CuInSnO4 (space group Imma) by rSCAN (remark: doubtful: it includes the strain energy of another functional's geometry) -> energy of formation -1.4 eV/atom
Sc2Ta2Al3GaSi4 (space group C2) by DFT (PBE) -> energy of formation -0.3 eV/atom
Zn3InSe3S (space group P4/mmm) by DFT-LDA -> energy of formation -0.5 eV/atom
TiGa3O6 (space group R3) by SevenNet-l3i5 (machine-learned potential) -> energy of formation -2.0 eV/atom